Simulation summary

Calculations on Rh3Te8 (No. 148) (under uniaxial strain of -2.25% in the [1-100] direction, other dimensions fixed) with PET-OMat-S (machine-learned potential) yield an E_strain of 3.960 meV/atom and an applied uniaxial stress (σ > 0 for tension) of -2.381 GPa. With DFT-PBE, we obtain for SnSi9 (No. 160) (sheared by +2.25% between the [11-20] and [0001] axes) an avg. NN distance r_NN of 2.381 Å, a shortest Si–neighbor distance in the first coordination shell of 2.349 Å and a longest Si bond length in the first coordination shell of 2.612 Å. Calculations on Mn2Co4GeSb (No. 166) with PET-OMat-S (machine-learned potential) yield a modulus of rigidity (Hill average) of 78.98 GPa, a VRH-averaged elastic modulus E of 205.5 GPa, a c11 of 299.1 GPa, a c12 of 117.4 GPa, a c13 of 97.77 GPa and a c33 of 322.6 GPa. Calculations on famatinite Cu3SbS4 (-3% biaxial strain parallel to (100)) with DFT (LDA) yield a density of electronic states g(E) within roughly 0.2 eV on either side of the Fermi level of 0.252 states/eV per atom, an E_strain of 9.608 meV/atom and a mean in-plane normal stress in the tension-positive convention of -2.791 GPa.